At the r²SCAN level, the Hf atom adsorbed on the Al-terminated (112) surface of D0_22 Al3Hf (top atoms shifted to the lowest form found in the cut's own cell) (remark: this method missed its lab check on pure metals' adatoms; its lowest form is Hf on Al's site plus Al adatom; a lower path may exist; no saddle was resolved above the path's highest minimum; the saddle point is unconfirmed; uses lower magnetic states in which it wasn't relaxed) shows an E_saddle (⊥ [11-1], relative to the unreconstructed defect) of 0.53 eV.
At the PBEsol level, interstitial W in W5Si3 in I4/mcm (remark: the same calculation in r2SCAN missed its lab check on diffusion in compounds; its lowest form is W on Si's site plus Si interstitial; a lower path may exist) shows an Esp − E_unrec (∥ c), saddle point minus unreconstructed defect of 1.54 eV.